compound	theory	remark	result
HfO₂-WO₃-La₂O₃-Ta₂O₅ glass (32.1 mol% WO₃, 4.3 mol% La₂O₃ and 2.7 mol% Ta₂O₅, balance HfO₂)	r2SCAN+rVV10	a learned potential made the glass	density 7.600 g/cm³; Young's modulus 87.913 GPa; mean coordination of the cations 5.994; mean bond length 2.072 Å; formation energy -3.155 eV/atom
ZnO-SnO₂-In₂O₃-GeO₂ glass (26.3 mol% SnO₂, 7.4 mol% GeO₂ and 5.3 mol% In₂O₃, balance ZnO)	r2SCAN+rVV10	a learned potential made the glass	density 6.111 g/cm³; Young's modulus 109.885 GPa; mean coordination of the cations 4.936; mean bond length 2.026 Å; formation energy -1.674 eV/atom
As₇Ge₁₂S₈₁ glass	r2SCAN+rVV10	a learned potential made the glass	density 2.44 g/cm³
Ta₀.₈₁Nb₀.₁₉O₂.₅ glass	r2SCAN+rVV10	a learned potential made the glass	density 6.790 g/cm³; Young's modulus 92.513 GPa; mean coordination of the cations 5.631; mean bond length 1.958 Å; formation energy -2.988 eV/atom
non-crystalline B₁₅Fe₆₇Y₁₈	r2SCAN meta-GGA	a learned potential made the glass	density 6.36 g/cm³
amorphous Al38Si36B26 oxide	r2SCAN+rVV10	a learned potential made the glass	density 2.356 g/cm³; Young's modulus 70.771 GPa; mean coordination of the cations 3.876; mean bond length 1.637 Å; formation energy -2.905 eV/atom
Si₀.₅₇Ta₀.₄₃OxNy glass (N/(N+O) = 0.35)	a learned potential	-	density 4.911 g/cm³; number density 69.575 atoms/nm³; mean coordination of the cations 4.467
In₀.₈₂Ga₀.₀₉Si₀.₀₉O₁.₅₄₅ glass	r2SCAN+rVV10	a learned potential made the glass	density 6.374 g/cm³; Young's modulus 104.265 GPa; mean coordination of the cations 5.379; mean bond length 2.101 Å; formation energy -1.924 eV/atom
Hf₀.₈₉Si₀.₀₆Ta₀.₀₅O₂.₀₂₅ glass	r2SCAN+rVV10	a learned potential made the glass	density 8.99 g/cm³
Ge₄₉Se₂₃Te₂₈ glass	r2SCAN+rVV10	a learned potential made the glass	density 5.18 g/cm³
SnO₂-Ga₂O₃-In₂O₃-ZnO glass (14.1 mol% Ga₂O₃, 11 mol% ZnO and 8.6 mol% In₂O₃, balance SnO₂)	r2SCAN+rVV10	a learned potential made the glass	density 6.37 g/cm³
amorphous Al61Hf33Ti6 oxide	r2SCAN+rVV10	a learned potential made the glass	density 5.724 g/cm³; Young's modulus 153.811 GPa; mean coordination of the cations 5.240; mean bond length 1.939 Å; formation energy -3.398 eV/atom
SiO₂-Al₂O₃-GeO₂ glass (25 mol% Al₂O₃ and 12.5 mol% GeO₂, balance SiO₂)	r2SCAN+rVV10	a learned potential made the glass	density 2.74 g/cm³
Zr₀.₈₁Ta₀.₁₉O₂.₀₉₅ glass	r2SCAN+rVV10	a learned potential made the glass	density 6.181 g/cm³; Young's modulus 129.367 GPa; mean coordination of the cations 6.495; mean bond length 2.115 Å; formation energy -3.537 eV/atom
non-crystalline B₉Co₇₂P₁₉	r2SCAN meta-GGA	a learned potential made the glass	density 7.86 g/cm³
Si₀.₈Ba₀.₂O₁.₈ glass	r2SCAN+rVV10	a learned potential made the glass	density 3.007 g/cm³; Young's modulus 55.803 GPa; mean coordination of the cations 4.564; mean bond length 1.978 Å; formation energy -3.046 eV/atom
non-crystalline Ni₂₅P₂₅Si₁₀W₄₀	r2SCAN meta-GGA	a learned potential made the glass	density 12.0 g/cm³
B₂₀P₁₉Si₉W₅₂ glass	r2SCAN meta-GGA	a learned potential made the glass	density 12.977 g/cm³; mean coordination 10.159; mean bond length 2.621 Å; formation energy 0.066 eV/atom
amorphous Hf92La8 oxide	r2SCAN+rVV10	a learned potential made the glass	density 9.32 g/cm³
amorphous Zn46In26Sn15Ga13 oxide	r2SCAN+rVV10	a learned potential made the glass	density 6.24 g/cm³
non-crystalline B₁₀Co₈₅Ga₅	r2SCAN meta-GGA	a learned potential made the glass; some cells are partly ordered	density 8.62 g/cm³
BaO-B₂O₃-Al₂O₃ glass (24.4 mol% B₂O₃ and 23.7 mol% Al₂O₃, balance BaO)	r2SCAN+rVV10	a learned potential made the glass	density 3.886 g/cm³; Young's modulus 50.899 GPa; mean coordination of the cations 4.961; mean bond length 2.246 Å; formation energy -3.059 eV/atom
Al₀.₆₁Y₀.₃₉O₁.₅ glass	r2SCAN+rVV10	a learned potential made the glass	density 4.034 g/cm³; Young's modulus 121.858 GPa; mean coordination of the cations 5.229; mean bond length 2.045 Å; formation energy -3.483 eV/atom
amorphous Nb58Zr30Ti7Hf5 oxide	r2SCAN+rVV10	a learned potential made the glass	density 4.882 g/cm³; Young's modulus 89.633 GPa; mean coordination of the cations 5.930; mean bond length 2.019 Å; formation energy -3.132 eV/atom